First-principles data

Formula  Space group  observed  Theory  Lattice constant a [Å]
cubic Li2ZnGe (lithium zinc germanide)  F-43m, no. 216  a = 6.114 Å (cubic, single crystal, 173 K, single-crystal X-ray diffraction)  optB86b-vdW  6.120